First-principles data

Formula, Symmetry, Case, measured, Method, Remark, Result
CoNbCl6, P1, -, -, r²SCAN+U+rVV10, -, formation energy -1.31 eV atom⁻¹
ScMnGe, "P-62m, hexagonal", -, -, PBE, -, largest site-resolved magnetic moment 2.31 Bohr magnetons; volume magnetization μ0M 0.51 T; absolute value of the spin polarization at EF 40 %; min(E_non-FM) − EFM 6 meV per magnetic atom
K2Mn2CrS4, "Ibam, orthorhombic", -, -, r²SCAN+rVV10, -, mean atomic volume 22.4 A^3/atom
CsCdAlTe3, P2221, -, -, r2SCAN, -, formation energy -0.81 eV atom⁻¹
ordered BaHf0.5Ti0.5S3, "Cm, monoclinic", -, -, HSE06, -, computed band gap 0.89 eV
(H3O)2Sr(SO4)2, "R-3, rhombohedral", -, -, an optimally tuned hybrid (PBE-based), -, tuned short-range exact-exchange admixture 40.1 %; spatial spread of the Wannier orbital on which the hybrid functional is tuned 3.17 Å²
Fe7As, Im-3m, "double counting: fixed, kelvin: 1200", -, "PBEsol+DMFT at 1200 K with a fixed double counting, paramagnetic", -, DMFT-calculated electronic gap of the paramagnet 0.0 eV; largest dynamically screened local magnetic moment along a single axis in the paramagnetic phase (DMFT) 2.3 Bohr magnetons; maximum DMFT instantaneous local moment √⟨m_z²⟩ 2.60 Bohr magnetons
CeNi2Sb2, P4/nmm, -, -, PBE, -, computed band gap 0.00 eV
Rb2NiMnCl6, P4/mmm, -, -, r²SCAN+U, -, mean atomic volume 24.5 A^3/atom
KMn2PS, "I4mm, tetragonal", -, -, r²SCAN+rVV10, -, maximum altermagnetic splitting ΔE_max 0.85 eV; average altermagnetic spin splitting 0.403 eV; energy of the lowest non-altermagnetic order relative to the lowest altermagnetic order 4.8 meV per magnetic atom
Nb4Ru, I4/m, -, -, PBE, -, modulus of rigidity (G) 67 GPa; tensile modulus 181 GPa
LiCrVO3, "C2, monoclinic", -, -, HSE06, -, HSE06 band gap 2.67 eV
Na3RhH4, "Immm, orthorhombic", -, -, r2SCAN, -, D_calc 2.93 g/cm3; decomposition energy ΔEd (compound minus competing phases) 26 meV per atom; cohesive energy of the solid 2.57 eV atom⁻¹
HfNbTe, "P4/nmm, tetragonal", -, -, r²SCAN+D4, -, mean atomic volume 23.4 A^3/atom
LiCrVO4F, "P-1, triclinic", -, -, PBE+U, -, formation energy -2.55 eV atom⁻¹
Mg4O3(OH)2, "P-3m1, trigonal", -, -, vdW-DF3-opt2, -, formation energy -2.42 eV atom⁻¹
Cr4ReB5, "Cmcm, orthorhombic", -, -, PBE, -, net magnetic moment μ 0.00 μB/atom
Na5Ni6As6, "Cmm2, orthorhombic", -, -, r2SCAN, -, D_calc 4.79 g/cm3; decomposition energy ΔEd (compound minus competing phases) 36 meV per atom; cohesive energy of the solid 3.36 eV atom⁻¹; DOS(EF) 0.68 per eV per atom
K2MgCd7, I4/mmm, -, -, r2SCAN, -, net magnetic moment μ 0.00 μB/atom
LiTlHfSe3, "Cmcm, orthorhombic", -, -, HSE06, -, "computed smallest direct band-gap energy Eg,dir 1.98 eV"
Li4TiO4 (lithium orthotitanate), "P4/nmm, tetragonal", -, -, HSE06, -, net magnetic moment μ 0.00 μB/atom
LuTeF, "Pnma, orthorhombic", -, -, DD-r²SCANH with spin-orbit coupling, -, Eg^dir − Eg (DD-r2SCANH) 0.37 eV
Mn2CrTaO6, "R3, rhombohedral", -, -, r²SCAN+U, -, D_calc 6.48 g/cm3
Cu3PtTe2I3, "P-3m1, trigonal", -, -, r²SCAN+rVV10, -, net magnetic moment μ 0.00 μB/atom
Tl2NbVO6, "Imm2, orthorhombic", -, -, r2SCAN, -, formation energy -2.13 eV atom⁻¹
CdSb2, I4122, -, -, r²SCAN+rVV10, -, bulk modulus B 36 GPa
SrAg2SiSe4, "I-42m, tetragonal", -, -, HSE06, -, net magnetic moment μ 0.00 μB/atom
CdI2-type vanadium diiodide, -, -, formation enthalpy = -0.869 eV/atom (298 K), r²SCAN+rVV10, -, formation energy -0.85 eV atom⁻¹
Fe4Mo7N12, P1, -, -, r2SCAN, the magnetic order is undecided, largest site-resolved magnetic moment 3.34 Bohr magnetons; volume magnetization μ0M 0.50 T; absolute value of the spin polarization at EF 7 %; min(E_non-FM) − EFM -2.4 meV per magnetic atom
calcium acetylide-III, -, -, "density = 2.17 g/cm³ (III, X-ray density)", r2SCAN, -, D_calc 2.20 g/cm3; decomposition energy ΔEd (compound minus competing phases) 90 meV per atom; cohesive energy of the solid 5.91 eV atom⁻¹
Mn3Ge2As, "Cmcm, orthorhombic", -, -, r2SCAN, -, largest site-resolved magnetic moment 3.42 Bohr magnetons; volume magnetization μ0M 1.13 T; absolute value of the spin polarization at EF 5 %; min(E_non-FM) − EFM 94.9 meV per magnetic atom
Cu2In2TiS4, "P4_2/mcm, tetragonal", -, -, HSE06, -, "computed smallest direct band-gap energy Eg,dir 1.81 eV"